| compound | symmetry | system | functional | remark | result |
|---|---|---|---|---|---|
| Zn2Co3Ge2 | R-3m, #166 | - | LDA | - | DOS within ~0.4 eV of EF 0.706 states/eV per atom |
| Al5W | P6322, #182 | Ir(W) defect, sublattice concentration 1/8 | r²SCAN | - | DOS within ~0.4 eV of EF 0.214 states/eV per atom |
| copper germanium selenide | P31m, #157 | - | r2SCAN+SOC | - | DOS within ~0.4 eV of EF 0.438 states/eV per atom |
| AlCa2Ba | P21/m, #11 | - | SOGGA11 | - | DOS within ~0.4 eV of EF 0.958 states/eV per atom |
| Ni5Ge3 | P63/mcm, #193 | Sb(Ge) defect, sublattice concentration 1/12 | r2SCAN+SOC | - | DOS within ~0.4 eV of EF 0.403 states/eV per atom |
| YFeSi | P4/nmm | La substituting for Y, 1 in 8 | r²SCAN | - | DOS within ~0.4 eV of EF 0.767 states/eV per atom |
| Ti3HfC2N2 | Pmmm, #47 | - | PBEsol | - | DOS within ~0.4 eV of EF 0.288 states/eV per atom |
| hexagonal tungsten carbide | P-6m2, #187 | - | HSE12s | - | DOS within ~0.4 eV of EF 0.102 states/eV per atom |
| Ag2Au9Pd | P4/mmm, #123 | Pd(Ag)^{0} defect, 24-atom simulation cell | LDA | - | DOS within ~0.4 eV of EF 0.310 states/eV per atom |
| Rh2ZrHf3 | P4/mmm, #123 | v(Hf)^{0} defect (13-fold site), 24-atom simulation cell | HSE06 | - | DOS within ~0.4 eV of EF 0.636 states/eV per atom |
| Zr2RuZn3 | R-3m | neutral Zr-on-Ru antisite, 24-atom cell | TM | - | DOS within ~0.4 eV of EF 0.847 states/eV per atom |
| Sn2Ag2Ba | I4/mmm, #139 | Ca(Ba) defect, sublattice concentration 1/5 | PBEsol | - | DOS within ~0.4 eV of EF 0.374 states/eV per atom |
| Pt3NiCuAl7 | Amm2 | - | mBEEF | - | DOS within ~0.4 eV of EF 0.358 states/eV per atom |
| Ni2Co2RuSi10 | I4/mmm, #139 | - | rVV10 | - | DOS within ~0.4 eV of EF 0.309 states/eV per atom |
| InIrSr2O6 | C2/m, #12 | v(Sr)^{0} defect, 30-atom simulation cell | PBEsol | - | DOS within ~0.4 eV of EF 0.383 states/eV per atom; spin polarisation near the Fermi level -34.81 %; M_tot per cell 7.944 μ_B; maximum local spin moment 1.128 μ_B |
| Pd8Ge | I4/mmm, #139 | - | HSE06 | - | DOS within ~0.4 eV of EF 0.791 states/eV per atom |
| CdNi4Pr | F-43m, #216 | In(Cd) defect, sublattice concentration 1/4 | PBEsol | - | DOS within ~0.4 eV of EF 1.748 states/eV per atom; spin polarisation near the Fermi level 66.83 %; M_tot per cell 4.707 μ_B; maximum local spin moment 1.639 μ_B |
| Pt4Cu3Al3 | P1 | neutral Cu vacancy (next to 2 Al, 4 Cu and 5 Pt), 30-atom cell | PBEsol | - | DOS within ~0.4 eV of EF 0.408 states/eV per atom |
| AuMn2C | P63/mmc, #194 | - | r2SCAN+rVV10 | - | DOS within ~0.4 eV of EF 0.367 states/eV per atom; spin polarisation near the Fermi level -44.46 %; maximum local spin moment 2.821 μ_B |
| V3Zr2Hf3N8 | R3m, #160 | C(N) defect (site 3 of 8), 12.5% C substitution | PBEsol | doubtful: the cell's symmetry or starting geometry may have kept it from a lower structure | DOS within ~0.4 eV of EF 0.549 states/eV per atom |
| marcasite-type cobalt diselenide | - | - | HSE06 | - | DOS within ~0.4 eV of EF 0.594 states/eV per atom |
| Sn5In3 | Pmmm, #47 | v(Sn)^{0} defect (site 2 of 4), 32-atom simulation cell | BEEF-vdW | - | DOS within ~0.4 eV of EF 0.533 states/eV per atom |
| A15 niobium-tin | Pm-3n, #223 | Mo(Nb) defect, sublattice concentration 1/24 | r²SCAN | - | DOS within ~0.4 eV of EF 1.064 states/eV per atom |
| W3NbSSe7 | Pm, #6 | Se(W)^{0} defect (site 2 of 3), 24-atom simulation cell | HISS | - | DOS within ~0.4 eV of EF 0.332 states/eV per atom |